DFT results

formula	symmetry	functional	largest spin moment on one atom [μB]
Ti₂VO₆ (titanium vanadium oxide)	C222, orthorhombic	HISS	0.776